Calculated properties

| compound | symmetry | system | method | result |
|---|---|---|---|---|
| Ti2Ir6B | Fm-3m | - | AM05 | density of states within about 0.2 eV of the Fermi energy 0.361 states/eV per atom |
| MgCd3 | Pmmn | - | PBEsol | density of states within about 0.2 eV of the Fermi energy 0.280 states/eV per atom |
| Ni2Pt5Co2Fe | P2/m | - | HSE06 | density of states within about 0.2 eV of the Fermi energy 0.228 states/eV per atom; spin polarization P close to the Fermi level -8.51 %; largest single-site spin moment (m_max) 3.660 μ_B |
| Cu2MgO3 | Cmmm | - | WC | density of states within about 0.2 eV of the Fermi energy 0.366 states/eV per atom |
| FePd2Ni | P4/mmm | under biaxial strain of +2% in the (001) plane | r2SCAN | density of states within about 0.2 eV of the Fermi energy 0.646 states/eV per atom; average Fermi velocity 3.380 10⁵ m/s; spin polarization P close to the Fermi level -64.98 %; largest single-site spin moment (m_max) 3.506 μ_B; element-resolved orbital moment for the most magnetic element 0.054 μ_B; strain energy 5.735 meV/atom |
| Al3Ti4 | P6/mmm | - | LDA | density of states within about 0.2 eV of the Fermi energy 0.604 states/eV per atom |
| Ga5Co4Rh | P4/mmm | - | HSE06 | density of states within about 0.2 eV of the Fermi energy 0.316 states/eV per atom; spin polarization P close to the Fermi level -19.00 %; largest single-site spin moment (m_max) 1.198 μ_B |
| Ga2In2N3As | R3m | - | HSE06 | density of states within about 0.2 eV of the Fermi energy 0.060 states/eV per atom |